Computed values

- B6AlPSb6 [No. 44]: SevenNet-0 (machine-learned potential) shear modulus (Hill average) 35.82 GPa, Young's modulus (Hill average) 96.63 GPa, Poisson's ratio (Hill average) 0.349, Vickers hardness (empirical estimate) 5.410 GPa, longitudinal speed of sound in a polycrystal 5.322 km/s, transverse speed of sound in a polycrystal 2.565 km/s
- CdScPS [No. 160]: OFR2 hole mass (harmonic mean over directions) 1.807 m_e
- TiPt3 [No. 59]: WC density of states within about 0.2 eV of the Fermi level 0.448 states/eV per atom
- C3H20N4Se10 [Fmm2], on the lattice of C3H20N4S10: HSE06+D3 calculated band gap 1.9 eV
- Ca2TiSnPN3 [No. 6], -1.2% (001) biaxial strain: GGA-PBEsol density of states within about 0.2 eV of the Fermi level 0.075 states/eV per atom, energy relative to the unstrained cell 2.934 meV/atom, mean in-plane stress, positive in tension -2.507 GPa
- BaCa2MgSnSiO8 [P3]: MACE-MPA-0 (machine-learned potential) volume 14 Å³/atom
- Nb2Ir2In [No. 127]: GGA-PBEsol calculated band gap 0.0 eV
- Zn8SSe7 [No. 156]: r²SCAN hole mass (harmonic mean over directions) 0.367 m_e